Q: What does DFT (r2SCAN) give for Sr2Zn4InGa3 [P-4m2]?
A: The shear modulus is 36.5 GPa, the E is 90.3 GPa, the Poisson's ratio σ is 0.24, the crystal density is 6.01 g/cc, the incompressibility K is 56.9 GPa and the universal anisotropic index is 0.23.

Task: estimate the DFT (r2SCAN) result for SrIn2Sn2 [P-3m1].
Answer: shear modulus 7.3 GPa, E 20.6 GPa, Poisson's ratio σ 0.41, crystal density 5.82 g/cc, incompressibility K 37.5 GPa and universal anisotropic index 12

Q: What does DFT (r2SCAN) give for YRu4P3 [P4/mmm]?
A: The shear modulus is 88.6 GPa, the E is 229 GPa, the Poisson's ratio σ is 0.29, the crystal density is 8.10 g/cc, the incompressibility K is 182 GPa and the universal anisotropic index is 0.83.

Q: What does DFT (r2SCAN) give for Nb5C2 [C2/c]?
A: The shear modulus is 76.5 GPa, the E is 206 GPa, the Poisson's ratio σ is 0.35, the crystal density is 7.83 g/cc, the incompressibility K is 221 GPa and the universal anisotropic index is 0.91.

Q: What does DFT (r2SCAN) give for Ca2Au3Zn4In [P-4m2]?
A: The shear modulus is 15.0 GPa, the E is 42.3 GPa, the Poisson's ratio σ is 0.41, the crystal density is 8.54 g/cc, the incompressibility K is 73.8 GPa and the universal anisotropic index is 2.2.

Q: What does DFT (r2SCAN) give for Sc4MgRu5 [P4/mmm]?
A: The shear modulus is 53.6 GPa, the E is 143 GPa, the Poisson's ratio σ is 0.34, the crystal density is 7.34 g/cc, the incompressibility K is 145 GPa and the universal anisotropic index is 0.09.

Task: estimate the DFT (r2SCAN) result for YCoSn3 [I4mm].
Answer: shear modulus 16.8 GPa, E 46.9 GPa, Poisson's ratio σ 0.40, crystal density 7.32 g/cc, incompressibility K 76.5 GPa and universal anisotropic index 6.9

Q: What does DFT (r2SCAN) give for WNiPt2 [Pmmm]?
A: The shear modulus is 134 GPa, the E is 348 GPa, the Poisson's ratio σ is 0.30, the crystal density is 18.6 g/cc, the incompressibility K is 291 GPa and the universal anisotropic index is 0.72.

Q: What does r2SCAN+rVV10 give for La3YBi5 [P6_3/mcm]?
A: The shear modulus is 29.5 GPa, the E is 75.5 GPa, the Poisson's ratio σ is 0.28, the crystal density is 9.13 g/cc, the incompressibility K is 57.4 GPa and the universal anisotropic index is 0.09.

Task: estimate the DFT (r2SCAN) result for double perovskite Ba2HoNbO6.
Answer: shear modulus 88.9 GPa, E 223 GPa, Poisson's ratio σ 0.26, crystal density 6.95 g/cc, incompressibility K 153 GPa and universal anisotropic index 0.22

Task: estimate the DFT (r2SCAN) result for LaYInAl [F-43m].
Answer: shear modulus 29.0 GPa, E 74.3 GPa, Poisson's ratio σ 0.28, crystal density 5.64 g/cc, incompressibility K 57.0 GPa and universal anisotropic index 3.2

Q: What does DFT (r2SCAN) give for Yb3AuIn3Ge2 [P-62m]?
A: The shear modulus is 39.6 GPa, the E is 99.0 GPa, the Poisson's ratio σ is 0.25, the crystal density is 9.75 g/cc, the incompressibility K is 66.2 GPa and the universal anisotropic index is 0.18.

Task: estimate the DFT (r2SCAN) result for Ca4Ag3Sn [R-3m].
Answer: shear modulus 23.0 GPa, E 58.2 GPa, Poisson's ratio σ 0.26, crystal density 4.85 g/cc, incompressibility K 40.9 GPa and universal anisotropic index 0.43

Q: What does DFT (r2SCAN) give for HfTaSnC [P-3m1]?
A: The shear modulus is 93.4 GPa, the E is 235 GPa, the Poisson's ratio σ is 0.26, the crystal density is 12.4 g/cc, the incompressibility K is 161 GPa and the universal anisotropic index is 0.19.

Q: What does r2SCAN+rVV10 give for Ba6TeS5 [C2/m]?
A: The shear modulus is 24.6 GPa, the E is 62.0 GPa, the Poisson's ratio σ is 0.26, the crystal density is 4.48 g/cc, the incompressibility K is 43.2 GPa and the universal anisotropic index is 1.0.

Q: What does DFT (r2SCAN) give for ZrNb4Mo5 [P4/mmm]?
A: The shear modulus is 60.4 GPa, the E is 165 GPa, the Poisson's ratio σ is 0.37, the crystal density is 9.20 g/cc, the incompressibility K is 205 GPa and the universal anisotropic index is 1.1.

Task: estimate the DFT (r2SCAN) result for YRh4B4 [P42/nmc].
Answer: shear modulus 101 GPa, E 267 GPa, Poisson's ratio σ 0.32, crystal density 8.64 g/cc, incompressibility K 243 GPa and universal anisotropic index 0.43

Q: What does DFT (r2SCAN) give for MnInAlS4 [Imma]?
A: The shear modulus is 37.5 GPa, the E is 98.0 GPa, the Poisson's ratio σ is 0.31, the crystal density is 3.79 g/cc, the incompressibility K is 83.8 GPa and the universal anisotropic index is 0.49.

Task: estimate the r2SCAN+rVV10 result for Ba2PtIn [Cm].
Answer: shear modulus 5.5 GPa, E 14.9 GPa, Poisson's ratio σ 0.36, crystal density 5.96 g/cc, incompressibility K 12.1 GPa and universal anisotropic index 6.6

Task: estimate the DFT (r2SCAN) result for TiMn2Al5 [I4/mmm].
Answer: shear modulus 95.1 GPa, E 222 GPa, Poisson's ratio σ 0.17, crystal density 4.18 g/cc, incompressibility K 112 GPa and universal anisotropic index 0.12

Q: What does r2SCAN+rVV10 give for C14H10N2NiO4S4 [P-1]?
A: The shear modulus is 10.8 GPa, the E is 28.2 GPa, the Poisson's ratio σ is 0.31, the crystal density is 1.98 g/cc, the incompressibility K is 16.6 GPa and the universal anisotropic index is 15.

Q: What does DFT (r2SCAN) give for Y2Ru2Al [C2/c]?
A: The shear modulus is 36.6 GPa, the E is 98.7 GPa, the Poisson's ratio σ is 0.35, the crystal density is 6.67 g/cc, the incompressibility K is 108 GPa and the universal anisotropic index is 0.51.

Q: What does DFT (r2SCAN) give for Ta7W [R-3m]?
A: The shear modulus is 68.5 GPa, the E is 186 GPa, the Poisson's ratio σ is 0.35, the crystal density is 17 g/cc, the incompressibility K is 213 GPa and the universal anisotropic index is 0.02.

Q: What does DFT (r2SCAN) give for Ca2Mg3Ga [R-3m]?
A: The shear modulus is 24.2 GPa, the E is 59.3 GPa, the Poisson's ratio σ is 0.22, the crystal density is 2.40 g/cc, the incompressibility K is 35.9 GPa and the universal anisotropic index is 0.40.